| Formula | Symmetry | Case | Method | Average outward movement of the atoms coordinating the defect site [angstrom] | Largest atomic shift in the host crystal [angstrom] |
|---|---|---|---|---|---|
| As2Sb2SeTe5 | Cm | neutral Te vacancy (site 3 of 5), 30-atom cell | GGA-PBE | -0.048 | 0.604 |